Fe2NiPt (P4/mmm)
functional: EAM (force field)
remark: without LO-TO splitting
highest phonon wavenumber at q = 0 (without LO–TO splitting): 275 1/cm

ScInTe3 (Cmc21)
functional: MACE-MPA-0+D3(BJ) (machine-learned potential)
formation energy per atom: -0.71 eV per atom

Sb2GaP2As (Imm2)
functional: DFT-PBEsol
formation energy per atom: 0.21 eV per atom

NaBiSn2O6 (C2/m)
functional: mBJ
electron effective mass: 0.56 m0